r²SCAN gives an O atom (bonded to 1 In and 3 Zn; 3.34 Å from the defect) at an O vacancy holding one H (charge +1; as H on metal; the missing O was bonded to 2 Ga and 1 Zn; nearest metals Ga at 1.8 Å, Ga at 1.9 Å, Zn at 2.6 Å, Zn at 3.0 Å and Zn at 3.2 Å) in amorphous InGaZnO4 of low density (5.24 g/cm³) (remark: not checked against measurements; a learned potential made the glass; without the cell's charged background, about 0.2 eV higher per unit of positive charge; with the core hole its sign may differ) an initial-state O 1s binding energy relative to the average for oxygen in the defect-free film of -0.23 eV and an initial-state O 1s core-level shift (CLS) from the same atom's binding energy in the pristine structure of 0.07 eV.